First-principles data

Crystal  Case  Theory  Remark  Result
HBr adsorbed on clean Si(100)-p(2×2) with tilted dimers, 6.8 molecules nm⁻²  reaction HBr(g) → HBr(surface, split or whole), periodic surface cell, 1.18 nm² in area  r2SCAN+rVV10  this method missed its lab check on metals; a rebuilt layer, which a real surface needn't reach  coverage-averaged reaction energy, 0 → this coverage -1.96 eV; ΔEr averaged over the coverage interval starting at 5.1 nm⁻² and ending at this coverage -0.77 eV
clean AlN(10-10) surface after uptake of 13.0 Cl atoms/nm²  reaction HCl(g) → Cl(surface) + 1/2 H2(g), periodic surface cell, 0.93 nm² in area  RPBE//r2SCAN+rVV10  not checked against measurements; a rebuilt layer, which a real surface needn't reach  coverage-averaged reaction energy, 0 → this coverage -0.06 eV
clean ZrN(100) surface after uptake of 28.6 F atoms/nm²  reaction F(g) → F(surface), periodic surface cell, 0.84 nm² in area  r2SCAN+rVV10  not checked against measurements; a rebuilt layer, which a real surface needn't reach; its electronic state is in doubt; the slab may be too thin  coverage-averaged reaction energy, 0 → this coverage -5.19 eV
F/Ru(10-10) with 13.1 F atoms nm⁻² adsorbed on the originally clean surface  reaction F(g) → F(surface), periodic surface cell, 0.92 nm² in area  r2SCAN+rVV10  this method missed its lab check; r2SCAN+rVV10's magnetism here may be an artefact  coverage-averaged reaction energy, 0 → this coverage -4.11 eV